Relaxed structures from a DFT study of Ge on In's site at the P core of the perfect 60° dislocation in InP (F-43m)

They can include metastable forms and reference structures, such as a clean host or a free molecule. Learned potentials proposed many of the starting structures, and made any amorphous part.

The defect in the dipole's cell (GeIn287P288, charge +1), relaxed in r2SCAN:
576
Lattice="19.6787 -20.5315 -0.9592 23.5939 20.5315 0.4259 0 0 16.707" pbc="T T T"
P 23.934 -3.848 -0.063
In 19.054 -2.978 -0.067
In 26.346 -2.993 -0.058
P 16.71 -3.875 0.039
P 21.711 -7.256 0.125
P 29.093 -7.203 0.136
In 24.116 -6.409 0.091
P 31.576 -3.575 0.092
P 21.534 -17.533 0.213
In 23.992 -16.658 0.205
P 24.136 -14.09 0.225
In 26.573 -13.249 0.229
P 26.641 -10.669 0.191
In 21.776 -9.816 0.201
In 29.078 -9.816 0.215
In 16.906 -6.417 0.21
In 31.518 -6.231 0.192
P 11.419 -0.643 0.236
In 16.813 -16.68 0.273
P 16.95 -14.125 0.34
In 19.344 -13.239 0.265
P 19.378 -10.682 0.263
In 14.623 -9.845 0.401
P 14.55 -7.313 0.413
In 34.204 -2.893 0.409
P 12.244 -10.709 0.538
In 12.062 -3.1 0.453
In 9.823 -6.616 0.644
P 42.143 -0.466 0.586
In 37.474 0.437 0.618
P 35 -0.416 0.696
P 7.409 -7.329 0.769
P 9.798 -4.124 0.802
P 38.007 2.958 0.772
In 5.361 -2.925 0.935
In 33.45 4.067 0.943
In 35.859 7.306 0.892
P 33.442 6.573 1.004
P 6.084 -0.441 1.148
In 1.323 0.465 1.108
P 31.092 3.184 1.07
In 31.016 10.685 1.109
In 8.653 0.399 1.177
P 9.408 2.959 1.196
In 28.661 7.353 1.176
P 28.619 9.877 1.209
Ge 11.821 3.667 1.266
P 11.782 6.116 1.252
P 26.311 6.421 1.304
In 14.212 7.174 1.32
P 14.194 9.792 1.257
P 21.486 9.811 1.342
In 16.638 10.656 1.325
In 23.885 10.692 1.308
P 16.719 13.242 1.327
P 23.951 13.249 1.347
In 26.345 14.152 1.299
P 16.86 2.949 1.44
In 26.447 3.876 1.356
P 19.116 6.388 1.38
In 21.524 7.251 1.369
In 19.168 14.086 1.368
P 19.399 16.65 1.436
P 26.548 16.703 1.397
In 21.859 17.545 1.44
P 14.935 -0.555 1.46
P 24.104 2.957 1.466
In 19.273 3.826 1.47
In 17.281 0.398 1.634
P 22.162 -0.465 1.719
P 29.322 -0.422 1.712
In 24.527 0.424 1.708
P 20.283 -3.85 2.042
In 22.666 -2.991 2.001
In 31.423 0.858 2.022
P 27.681 -3.81 2.067
In 15.505 -3.018 2.114
In 30.12 -2.898 2.117
P 25.374 -7.245 2.191
In 20.488 -6.402 2.208
In 27.798 -6.389 2.207
In 20.365 -16.66 2.305
P 20.524 -14.101 2.347
In 22.937 -13.231 2.314
P 30.288 -10.763 2.302
P 22.99 -10.666 2.291
In 25.409 -9.817 2.273
P 18.109 -7.273 2.298
P 32.729 -7.174 2.302
P 17.945 -17.57 2.351
In 15.806 -13.233 2.439
In 18.188 -9.821 2.356
P 15.807 -10.694 2.477
In 13.361 -6.479 2.517
In 35.201 -6.394 2.453
P 13.22 -3.953 2.526
P 35.391 -3.815 2.504
In 11.05 -9.906 2.643
In 37.91 -2.994 2.568
P 11.014 -7.396 2.715
P 38.566 -0.487 2.699
In 41.019 0.433 2.68
In 34.049 0.683 2.826
In 6.283 -6.442 2.876
In 8.77 -3.176 2.919
In 36.953 3.922 2.873
P 6.371 -3.904 3.005
P 34.56 3.164 3.009
P 37.014 6.449 2.966
In 32.26 7.377 3.109
P 2.457 -0.427 3.19
In 4.93 0.46 3.215
P 13.027 2.899 3.238
P 5.532 2.991 3.232
In 29.917 4.049 3.171
P 32.219 9.889 3.181
P 9.521 -0.727 3.309
In 8.047 3.812 3.281
P 8.101 6.387 3.278
P 29.869 6.557 3.251
In 10.564 7.145 3.342
In 13.005 10.735 3.33
In 27.445 10.726 3.31
In 13.508 0.244 3.366
P 15.451 6.369 3.434
In 25.115 7.279 3.396
P 17.859 9.806 3.419
P 25.067 9.829 3.39
In 20.283 10.665 3.431
P 27.479 13.264 3.375
In 22.779 14.112 3.443
P 27.645 3.009 3.45
In 15.534 3.793 3.461
In 22.896 3.838 3.543
P 22.734 6.393 3.46
In 17.884 7.234 3.462
P 20.361 13.229 3.453
P 23.009 16.669 3.52
In 25.431 17.59 3.494
P 20.512 2.964 3.577
P 18.544 -0.459 3.765
P 25.76 -0.475 3.831
In 20.919 0.421 3.774
In 28.078 0.497 3.763
P 23.934 -3.848 4.115
In 19.056 -2.979 4.111
In 26.346 -2.993 4.119
P 16.714 -3.88 4.221
P 21.712 -7.256 4.303
P 29.095 -7.208 4.308
In 24.117 -6.409 4.268
P 31.576 -3.575 4.267
P 21.54 -17.533 4.381
In 16.814 -16.68 4.448
In 24.003 -16.662 4.367
P 24.14 -14.093 4.398
In 26.578 -13.254 4.411
In 19.344 -13.24 4.441
P 19.379 -10.683 4.44
P 26.644 -10.672 4.366
In 21.777 -9.816 4.379
In 29.083 -9.824 4.383
In 16.909 -6.421 4.389
In 31.518 -6.231 4.367
P 11.415 -0.613 4.435
P 16.951 -14.125 4.516
In 14.624 -9.846 4.578
P 14.552 -7.315 4.59
In 12.065 -3.076 4.637
In 34.204 -2.893 4.585
P 12.245 -10.709 4.714
In 9.826 -6.61 4.822
P 42.145 -0.465 4.761
In 37.473 0.437 4.794
P 7.412 -7.327 4.946
P 34.999 -0.416 4.872
P 38.007 2.958 4.948
P 9.805 -4.117 4.98
In 5.35 -2.937 5.113
In 33.452 4.068 5.121
In 35.859 7.306 5.069
P 31.092 3.186 5.248
P 33.442 6.573 5.181
P 6.025 -0.446 5.325
In 1.325 0.467 5.28
In 31.017 10.687 5.286
In 8.54 0.38 5.359
P 9.204 2.892 5.383
In 11.755 3.621 5.423
P 11.776 6.255 5.438
In 28.661 7.353 5.353
P 14.209 9.826 5.435
P 28.62 9.878 5.386
In 26.447 3.876 5.533
P 26.312 6.421 5.481
In 14.19 7.217 5.506
In 21.519 7.247 5.546
P 21.483 9.808 5.518
In 16.648 10.673 5.503
In 23.882 10.69 5.484
P 23.948 13.247 5.524
P 16.726 13.255 5.504
In 19.173 14.093 5.545
In 26.342 14.15 5.476
P 14.899 -0.546 5.609
P 16.818 2.951 5.595
P 24.105 2.956 5.644
In 19.242 3.819 5.635
P 19.111 6.384 5.559
P 19.402 16.655 5.612
P 26.539 16.7 5.574
In 21.861 17.547 5.616
In 17.245 0.399 5.799
P 22.16 -0.465 5.898
P 29.322 -0.422 5.89
In 24.526 0.423 5.886
P 20.282 -3.85 6.221
P 27.682 -3.811 6.243
In 22.665 -2.991 6.178
In 31.423 0.86 6.197
In 15.496 -2.998 6.282
In 30.121 -2.897 6.294
In 25.412 -9.818 6.449
P 25.375 -7.245 6.368
In 20.489 -6.402 6.386
In 27.8 -6.39 6.38
P 17.948 -17.569 6.525
In 20.369 -16.66 6.477
P 20.525 -14.101 6.523
In 22.94 -13.234 6.489
P 22.993 -10.668 6.467
P 30.28 -10.727 6.493
In 18.19 -9.823 6.535
P 18.11 -7.275 6.478
P 32.731 -7.162 6.48
In 15.807 -13.234 6.616
In 35.204 -6.388 6.63
P 15.808 -10.695 6.654
In 13.362 -6.476 6.692
P 13.22 -3.953 6.703
P 35.392 -3.81 6.682
In 37.911 -2.991 6.745
In 11.049 -9.906 6.819
P 11.015 -7.396 6.891
P 38.567 -0.485 6.874
In 41.021 0.433 6.854
In 34.049 0.682 7.003
In 6.282 -6.444 7.052
In 8.769 -3.176 7.101
In 36.955 3.922 7.051
P 37.014 6.449 7.142
P 6.37 -3.908 7.181
P 34.561 3.164 7.186
In 29.916 4.049 7.349
In 32.26 7.376 7.285
P 2.441 -0.428 7.371
In 4.905 0.463 7.41
P 5.48 2.992 7.43
P 29.868 6.557 7.428
P 32.219 9.889 7.358
P 9.518 -0.733 7.467
P 13.124 2.839 7.526
In 7.98 3.802 7.465
P 8.103 6.384 7.46
In 10.564 7.19 7.514
In 13.005 10.748 7.508
In 27.444 10.725 7.486
In 13.548 0.25 7.588
P 27.644 3.009 7.628
P 15.45 6.369 7.602
P 22.733 6.392 7.636
In 17.875 7.235 7.638
In 25.113 7.278 7.572
P 17.862 9.809 7.596
P 25.066 9.828 7.566
In 20.284 10.666 7.608
P 20.362 13.231 7.63
P 27.478 13.262 7.551
In 22.779 14.112 7.62
P 20.498 2.966 7.746
In 15.541 3.783 7.666
In 22.884 3.837 7.716
P 23.006 16.669 7.698
In 25.426 17.589 7.673
P 18.53 -0.455 7.932
In 20.906 0.423 7.946
In 28.077 0.497 7.94
P 25.76 -0.476 8.009
P 23.933 -3.848 8.293
In 19.048 -2.973 8.286
In 26.346 -2.995 8.297
In 24.118 -6.409 8.446
P 16.706 -3.875 8.391
P 31.577 -3.569 8.445
P 26.644 -10.669 8.545
P 21.713 -7.257 8.481
P 29.093 -7.191 8.49
In 31.519 -6.223 8.545
P 21.519 -17.534 8.567
In 16.82 -16.681 8.626
In 23.971 -16.656 8.559
P 24.137 -14.09 8.579
In 26.578 -13.253 8.582
In 19.347 -13.241 8.619
P 19.38 -10.684 8.619
In 21.779 -9.818 8.556
In 29.077 -9.802 8.568
In 16.906 -6.415 8.564
P 11.416 -0.623 8.593
P 16.953 -14.126 8.694
In 14.623 -9.846 8.754
P 14.551 -7.315 8.766
In 12.058 -3.079 8.813
In 34.206 -2.89 8.763
P 12.244 -10.709 8.891
P 42.137 -0.465 8.94
In 9.824 -6.617 8.998
P 35.003 -0.414 9.049
In 37.477 0.439 8.971
P 7.409 -7.331 9.122
P 38.012 2.959 9.125
P 9.802 -4.127 9.158
In 35.859 7.306 9.245
In 5.35 -2.937 9.287
In 33.452 4.067 9.296
P 31.093 3.183 9.423
P 33.442 6.573 9.357
P 6.032 -0.449 9.499
In 8.556 0.383 9.52
In 1.314 0.466 9.463
P 9.212 2.895 9.547
In 28.659 7.352 9.53
In 31.015 10.684 9.462
In 11.789 3.602 9.62
P 11.776 6.249 9.604
P 14.209 9.827 9.609
P 28.617 9.876 9.562
In 26.44 3.875 9.709
P 19.113 6.388 9.733
P 26.31 6.42 9.657
In 14.187 7.215 9.671
In 21.519 7.25 9.722
P 21.485 9.81 9.695
In 16.647 10.675 9.677
In 23.884 10.691 9.661
P 23.949 13.247 9.7
P 16.726 13.257 9.681
In 19.173 14.094 9.721
In 26.342 14.149 9.653
P 26.539 16.699 9.75
P 14.911 -0.551 9.814
P 16.842 2.957 9.79
P 24.096 2.957 9.819
In 19.254 3.823 9.821
P 19.4 16.656 9.79
In 21.858 17.547 9.794
In 17.254 0.405 9.979
P 22.153 -0.462 10.072
P 29.322 -0.422 10.067
In 24.52 0.424 10.06
P 20.277 -3.846 10.396
P 27.682 -3.81 10.423
In 22.66 -2.989 10.354
In 31.424 0.858 10.376
P 25.376 -7.245 10.546
In 15.497 -3.001 10.461
In 30.121 -2.897 10.472
P 22.993 -10.669 10.646
In 25.412 -9.818 10.627
In 20.486 -6.399 10.561
In 27.8 -6.389 10.565
P 17.947 -17.569 10.709
In 20.368 -16.66 10.667
P 20.525 -14.101 10.704
In 22.94 -13.234 10.669
P 30.28 -10.726 10.668
In 18.188 -9.817 10.711
P 18.106 -7.268 10.655
P 32.731 -7.162 10.657
In 15.807 -13.234 10.792
P 15.808 -10.694 10.83
In 35.204 -6.387 10.806
In 13.359 -6.479 10.867
P 13.22 -3.957 10.876
P 35.392 -3.81 10.859
In 37.911 -2.991 10.923
In 11.049 -9.907 10.996
In 41.02 0.433 11.037
P 11.013 -7.399 11.069
P 38.567 -0.484 11.054
In 6.282 -6.444 11.229
In 34.05 0.682 11.179
In 36.955 3.922 11.226
In 8.769 -3.178 11.274
P 37.014 6.449 11.319
P 6.369 -3.908 11.356
P 34.562 3.164 11.362
P 2.442 -0.428 11.547
In 29.915 4.048 11.523
In 32.259 7.375 11.462
P 32.218 9.888 11.534
P 9.524 -0.735 11.633
In 4.908 0.462 11.58
P 5.481 2.991 11.604
In 7.981 3.801 11.62
P 8.103 6.383 11.633
P 29.868 6.556 11.604
In 10.564 7.191 11.67
In 25.113 7.278 11.749
P 25.066 9.828 11.743
In 13.005 10.748 11.68
In 27.444 10.725 11.664
P 27.478 13.262 11.728
In 13.548 0.259 11.781
P 13.128 2.844 11.763
P 27.643 3.009 11.802
In 15.545 3.786 11.85
P 15.452 6.371 11.772
P 22.733 6.392 11.812
In 17.876 7.237 11.81
P 17.862 9.811 11.77
In 20.284 10.667 11.784
P 20.362 13.231 11.807
In 22.779 14.112 11.797
In 25.426 17.589 11.85
P 20.498 2.967 11.935
In 22.885 3.837 11.898
P 23.006 16.669 11.874
P 18.532 -0.452 12.114
In 20.909 0.425 12.126
In 28.076 0.497 12.116
P 25.758 -0.474 12.183
P 23.932 -3.848 12.467
In 19.048 -2.971 12.465
In 26.344 -2.993 12.473
In 24.116 -6.408 12.621
P 16.701 -3.863 12.578
P 31.576 -3.574 12.623
In 24.001 -16.662 12.749
P 26.644 -10.672 12.724
In 21.776 -9.815 12.731
P 21.711 -7.255 12.655
P 29.095 -7.206 12.672
In 16.903 -6.407 12.744
In 31.518 -6.23 12.724
P 21.538 -17.533 12.751
In 16.813 -16.68 12.804
P 24.14 -14.094 12.759
In 26.577 -13.255 12.752
In 19.344 -13.239 12.796
P 19.378 -10.682 12.794
In 29.082 -9.822 12.752
P 11.415 -0.628 12.771
P 16.951 -14.125 12.871
In 14.624 -9.846 12.93
P 14.55 -7.315 12.941
In 34.204 -2.893 12.941
In 12.057 -3.082 12.982
P 12.245 -10.709 13.068
P 42.145 -0.465 13.119
In 37.473 0.437 13.149
In 9.823 -6.614 13.176
P 34.999 -0.416 13.227
P 7.409 -7.33 13.3
P 9.8 -4.124 13.336
P 38.007 2.958 13.303
In 35.859 7.306 13.422
In 5.351 -2.937 13.463
In 33.451 4.067 13.473
P 33.442 6.573 13.534
In 1.325 0.467 13.645
P 31.092 3.185 13.599
In 31.016 10.685 13.639
P 6.031 -0.448 13.674
In 8.552 0.377 13.68
P 9.209 2.891 13.71
In 28.66 7.352 13.707
P 28.618 9.876 13.739
In 11.757 3.625 13.816
P 11.778 6.257 13.771
P 26.311 6.421 13.834
In 14.192 7.219 13.837
P 14.21 9.828 13.784
In 23.883 10.691 13.838
In 26.342 14.15 13.83
In 26.446 3.876 13.885
P 19.113 6.388 13.908
In 21.521 7.249 13.898
P 21.484 9.81 13.872
In 16.648 10.675 13.852
P 23.948 13.247 13.877
P 16.726 13.256 13.857
In 19.173 14.094 13.898
P 26.539 16.7 13.927
P 14.902 -0.517 14.015
P 16.82 2.958 13.988
P 24.103 2.956 13.995
In 19.244 3.824 14.008
P 19.402 16.656 13.967
In 21.861 17.547 13.972
P 22.159 -0.464 14.248
P 29.321 -0.422 14.242
In 17.26 0.408 14.164
In 24.525 0.424 14.238
In 22.663 -2.99 14.53
In 31.422 0.859 14.549
P 20.28 -3.849 14.571
P 27.681 -3.81 14.598
In 15.492 -2.983 14.649
In 30.12 -2.898 14.648
P 25.374 -7.245 14.721
In 20.487 -6.4 14.737
In 27.798 -6.388 14.738
In 20.365 -16.659 14.839
In 22.937 -13.231 14.844
P 22.99 -10.666 14.821
In 25.409 -9.817 14.802
P 18.108 -7.271 14.828
P 32.729 -7.174 14.836
P 17.945 -17.569 14.883
P 20.524 -14.1 14.878
P 30.286 -10.76 14.86
In 18.188 -9.819 14.886
In 15.806 -13.233 14.97
P 15.807 -10.694 15.008
In 13.362 -6.48 15.043
In 35.202 -6.394 14.984
P 13.22 -3.956 15.048
P 35.391 -3.815 15.036
In 37.91 -2.994 15.1
In 11.05 -9.907 15.173
P 11.015 -7.397 15.246
P 38.566 -0.487 15.23
In 41.02 0.433 15.212
In 6.283 -6.441 15.406
In 34.048 0.682 15.357
In 36.953 3.922 15.404
P 6.37 -3.904 15.534
In 8.768 -3.171 15.451
P 34.559 3.163 15.54
P 37.013 6.449 15.496
In 32.26 7.376 15.639
P 2.459 -0.427 15.728
In 29.916 4.049 15.701
P 32.219 9.889 15.711
P 9.531 -0.72 15.802
In 4.934 0.459 15.773
P 5.529 2.99 15.8
In 8.044 3.811 15.801
P 8.099 6.385 15.814
P 29.869 6.557 15.781
In 10.561 7.147 15.841
In 27.445 10.726 15.84
P 15.456 6.373 15.943
In 25.114 7.279 15.926
P 17.86 9.81 15.947
P 25.067 9.829 15.92
In 13.005 10.734 15.86
P 27.48 13.264 15.905
In 13.554 0.269 16.004
P 13.046 2.911 16.045
P 27.645 3.009 15.979
P 22.734 6.393 15.989
In 17.886 7.238 15.988
In 20.284 10.667 15.962
P 20.362 13.231 15.984
In 22.78 14.113 15.974
In 25.432 17.59 16.029
P 20.511 2.964 16.104
In 15.548 3.799 16.062
In 22.894 3.839 16.071
P 23.01 16.67 16.052
P 18.543 -0.458 16.289
In 20.918 0.421 16.303
In 28.078 0.497 16.292
P 25.76 -0.475 16.361
